Relaxed structures from a DFT study of the aqueous cleavage of the Al-As bond of Al(OH)2(H2O)-AsH2 (a cluster model of AlAs) by HBr; 3 further explicit waters, its parts already together

They can include metastable forms and fragments. Learned potentials proposed many of the starting structures.

The reactants' complex (1 Al, 1 As, 1 Br, 13 H and 6 O atoms, singlet), relaxed in B3LYP-D4 in a continuum of water:
22
pbc="F F F"
O -1.755 -0.269 0.768
Al -0.668 -1.239 -0.2
O -0.676 -0.291 -1.782
O 1.031 -0.906 0.441
As -1.045 -3.624 -0.47
Br 3.351 0.321 -1.353
O 0.455 1.939 -1.528
O -0.612 2.166 0.998
O 1.257 0.762 2.387
H -2.068 -0.622 1.612
H -0.431 -0.736 -2.611
H 1.121 -0.3 1.264
H 1.762 -0.625 -0.185
H -2.181 -3.413 -1.469
H 0.009 -3.733 -1.571
H 1.394 1.655 -1.435
H -0.224 0.658 -1.758
H 0.147 2.16 -0.613
H -1.172 1.344 0.946
H -1.199 2.887 1.27
H 0.905 0.445 3.234
H 0.598 1.422 2.056

The products' complex (1 Al, 1 As, 1 Br, 13 H and 6 O atoms, singlet), relaxed in B3LYP-D4 in a continuum of water:
22
pbc="F F F"
O 1.815 0.339 -1.435
Al 0.969 0.684 0.038
O 1.096 2.348 0.551
O -0.817 0.483 -0.24
As 1.328 -3.466 -1.391
Br 1.57 -0.799 1.766
O -0.666 3.092 2.464
O -2.417 1.21 1.645
O -1.604 -1.627 -1.532
H 1.949 -0.584 -1.69
H 1.976 2.699 0.746
H -1.495 0.742 0.479
H -3.237 1.61 1.317
H 2.675 -2.783 -1.583
H 1.758 -4.19 -0.124
H 0.01 2.881 1.765
H -1.877 1.964 2.008
H -0.934 4.007 2.293
H 1.672 -4.634 -2.307
H -1.153 -0.326 -0.751
H -0.816 -2.213 -1.556
H -1.8 -1.434 -2.462

An intermediate (1 Al, 1 As, 1 Br, 13 H and 6 O atoms, singlet), relaxed in B3LYP-D4 in a continuum of water:
22
pbc="F F F"
O 0.211 2.538 -0.681
Al 0.151 1.082 0.265
O -0.611 0.875 1.821
O 0.534 -0.489 -0.593
As -2.589 0.717 -0.72
Br 2.217 -0.336 3.578
O 1.936 -2.173 0.811
O 1.979 1.251 0.844
O -0.953 -1.944 -2.186
H -0.569 2.807 -1.181
H -0.018 0.618 2.547
H -0.095 -0.992 -1.197
H 1.107 -1.163 -0.095
H -3.693 1.602 -0.174
H -2.988 0.843 -2.177
H -3.301 -0.599 -0.472
H 2.076 -1.72 1.675
H 2.828 -2.325 0.46
H 2.207 0.832 1.723
H 2.371 2.141 0.836
H -1.901 -1.918 -1.975
H -0.898 -1.648 -3.109

An intermediate (1 Al, 1 As, 1 Br, 13 H and 6 O atoms, singlet), relaxed in B3LYP-D4 in a continuum of water:
22
pbc="F F F"
O 0.409 1.954 -0.201
Al -0.946 1.059 0.508
O -0.477 -0.306 1.699
O -0.876 -0.214 -0.961
As -3.319 1.628 0.157
Br -0.859 2.629 2.666
O 0.917 -2.357 1.08
O 2.655 0.882 -1.178
O 1.406 -1.447 -1.431
H 1.826 1.325 -0.835
H -0.267 -0.044 2.611
H -0.039 -0.724 -1.19
H -1.627 -0.823 -1.045
H -3.715 0.377 -0.63
H -3.798 1.043 1.482
H 1.994 -0.639 -1.438
H 0.063 -1.148 1.452
H 0.388 -3.17 1.059
H 2.873 1.344 -2.001
H 0.671 2.726 0.321
H 1.17 -2.179 0.141
H 1.551 -1.917 -2.266

An intermediate (1 Al, 1 As, 1 Br, 13 H and 6 O atoms, singlet), relaxed in B3LYP-D4 in a continuum of water:
22
pbc="F F F"
O -1.149 0.779 0.795
Al 0.512 1.361 0.609
O 1.201 -2.304 1.124
O 1.372 -0.069 -0.157
As 0.725 3.386 -0.741
Br 1.528 1.577 2.73
O -2.038 -0.278 -1.57
O 0.479 -0.572 -2.534
O -1.304 -1.692 1.935
H -0.483 -0.485 -2.295
H 1.811 -2.353 1.876
H 1.366 -0.959 0.344
H 1.099 -0.267 -1.12
H 0.45 2.636 -2.043
H 2.239 3.247 -0.889
H -1.422 -1.595 2.892
H 0.298 -2.168 1.52
H -1.777 0.088 -0.687
H 0.659 0.162 -3.142
H -1.801 1.399 1.152
H -2.462 -1.127 -1.377
H -1.301 -0.767 1.577

An intermediate (1 Al, 1 As, 1 Br, 13 H and 6 O atoms, singlet), relaxed in B3LYP-D4 in a continuum of water:
22
pbc="F F F"
O 2.099 -0.58 0
Al 0.433 -1.146 -0.122
O -0.325 -2.281 -1.239
O -0.018 0.295 -1.305
As -1.107 -0.16 1.668
Br 0.883 -3.045 1.617
O 2.27 1.867 1.152
O 0.2 2.733 -0.357
O -2.192 -0.788 -2.49
H 2.667 -1.146 0.542
H -0.385 -3.196 -0.935
H -0.859 0.155 -1.811
H 0.01 1.246 -0.969
H -2.204 -1.053 2.178
H -0.449 0.22 2.965
H 2.237 0.95 0.765
H 0.939 2.529 0.277
H 2.047 1.753 2.088
H -1.886 1.094 1.378
H -0.561 2.953 0.202
H -1.645 -1.54 -2.148
H -2.156 -0.86 -3.456

An intermediate (1 Al, 1 As, 1 Br, 13 H and 6 O atoms, singlet), relaxed in B3LYP-D4 in a continuum of water:
22
pbc="F F F"
O 1.989 0.025 0.368
Al 0.537 -0.847 -0.21
O -1.052 -1.547 -0.64
O 0.031 0.76 -1.169
As -0.877 0.438 2.097
Br 1.014 -2.8 1.405
O -2.635 0.457 -1.32
O 1.499 2.615 0.129
O 1.442 -1.615 -1.754
H 2.47 -0.412 1.083
H -1.292 -2.35 -0.161
H -0.946 0.877 -1.306
H 0.406 1.6 -0.797
H -1.977 -0.278 2.862
H -0.105 0.867 3.334
H -2.988 0.349 -2.216
H 1.051 2.963 0.915
H -2.246 -0.429 -1.076
H -1.64 1.746 1.953
H 1.831 1.712 0.394
H 1.08 -2.422 -2.157
H 2.41 -1.709 -1.732

The reactants' complex (1 Al, 1 As, 1 Br, 13 H and 6 O atoms, singlet), relaxed in B3LYP-D4 in a continuum of water:
22
pbc="F F F"
O -1.093 1.115 -0.054
Al -0.503 -0.537 -0.301
O 0.356 -0.012 -2.013
O 1.223 -0.804 0.394
As -1.705 -2.381 -1.421
Br 1.213 3.064 -1.863
O -1.177 -1.05 1.492
O -1.906 1.299 2.464
O 3.072 0.887 -0.219
H -0.646 1.837 -0.528
H 0.713 0.915 -2.096
H 1.975 -0.148 0.167
H 1.29 -1.028 1.336
H -0.485 -2.912 -2.169
H -1.559 -3.394 -0.288
H -1.791 -1.8 1.548
H 0.997 -0.612 -2.427
H -1.55 -0.296 2.035
H -2.857 1.474 2.529
H -1.665 1.469 1.511
H 3.486 1.276 0.569
H 2.61 1.637 -0.665
